Calculated properties

binary-encounter-Bethe (BEB) theory on G0W0 levels//ωB97X-D3(BJ) run on gaseous SbH2(OMe), name: dihydrido(methoxo)antimony (remark: not checked against measurements) finished: electron impact energy at maximum σ_ion = 68 eV
binary-encounter-Bethe (BEB) theory on G0W0 levels//ωB97X-D3(BJ) run on gaseous ZnCl2(C2H4), name: dichloro(ethylene)zinc (remark: not checked against measurements) finished: electron impact energy at maximum σ_ion = 76 eV
binary-encounter-Bethe (BEB) theory on G0W0 levels//ωB97X-D3(BJ) run on gaseous InO, name: indium monoxide (remark: not checked against measurements) finished: electron impact energy at maximum σ_ion = 86 eV
binary-encounter-Bethe (BEB) theory on G0W0 levels//ωB97X-D3(BJ) run on gaseous MgH(OiPr), name: hydrido(isopropoxo)magnesium (remark: not checked against measurements) finished: electron impact energy at maximum σ_ion = 70 eV
binary-encounter-Bethe (BEB) theory on G0W0 levels//ωB97X-D3(BJ) run on gaseous SnOBr2, name: dibromooxotin (remark: not checked against measurements) finished: electron impact energy at maximum σ_ion = 66 eV
binary-encounter-Bethe (BEB) theory on G0W0 levels//ωB97X-D3(BJ) run on gaseous CH3CHF2, name: 1,1-difluoroethane (remark: not checked against measurements) finished: electron impact energy at maximum σ_ion = 100 eV
binary-encounter-Bethe (BEB) theory on G0W0 levels//ωB97X-D3(BJ) run on gaseous AlH2(NMe3), name: dihydrido(trimethylamine)aluminium (remark: not checked against measurements) finished: electron impact energy at maximum σ_ion = 65 eV
binary-encounter-Bethe (BEB) theory on G0W0 levels//ωB97X-D3(BJ) run on gaseous Zn(NHtBu), name: (tert-butylamido)zinc (remark: not checked against measurements) finished: electron impact energy at maximum σ_ion = 76 eV
binary-encounter-Bethe (BEB) theory on G0W0 levels//ωB97X-D3(BJ) run on gaseous InF3(thf), name: trifluoro(tetrahydrofuran)indium (remark: not checked against measurements) finished: electron impact energy at maximum σ_ion = 96 eV
binary-encounter-Bethe (BEB) theory on G0W0 levels//ωB97X-D3(BJ) run on gaseous GeH2Cl2, name: dichlorogermane (remark: not checked against measurements) finished: electron impact energy at maximum σ_ion = 66 eV
binary-encounter-Bethe (BEB) theory on G0W0 levels//ωB97X-D3(BJ) run on gaseous In(iPr)3, name: triisopropylindium (remark: not checked against measurements) finished: electron impact energy at maximum σ_ion = 71 eV
binary-encounter-Bethe (BEB) theory on Hartree-Fock orbitals with an ωB97M-V threshold run on gaseous P(NH2)(OtBu)2, name: aminobis(tert-butoxy)phosphine (remark: not checked against measurements) finished: electron impact energy at maximum σ_ion = 79 eV